Simulation summary

- BaPRbSe<sub>4</sub> (P2<sub>1</sub>/m, monoclinic): r²SCAN+rVV10 closest P–Se contact distance 2.19 Å, closest Ba–Se contact distance 3.24 Å, closest Rb–Se contact distance 3.52 Å
- LaVSb3 (Pbcm): r²SCAN+rVV10 average volume per atom 25.9 A^3/atom
- Co<sub>6</sub>Nb<sub>5</sub>Ta<sub>2</sub> (R-3m, rhombohedral): r²SCAN average volume per atom 14.3 A^3/atom
- CuMgPd<sub>14</sub> (Amm2, orthorhombic): r²SCAN average volume per atom 14.8 A^3/atom
- NiPS (P213): r²SCAN Curie temperature 108 K, molecular-field ordering temperature 144 K, Weiss temperature 144 K, magnon band width 201 meV
- AgBa<sub>2</sub>Rh (P2<sub>1</sub>/m, monoclinic): r²SCAN CIE L* 75, CIE 1976 a* coordinate 2, colour coordinate b* -3, C*<sub>ab</sub> 3
- CuS<sub>3</sub>Sb (R-3, rhombohedral): r²SCAN+rVV10 average Bader volume of Cu 14.1 Å3, average Bader volume of Sb 15.3 Å3, average Bader volume of S 24.7 Å3
- Ti2V3W2 (R-3m): r²SCAN density of states at the Fermi energy 0.92 per eV per atom